PET-MAD gives ScHf₂Sb (Cmcm, orthorhombic) (temperature: 1800) a max(α_a, α_b, α_c) − min(α_a, α_b, α_c) for 300–1800 K (MD, universal ML potential) of 1.1 10⁻⁶/K.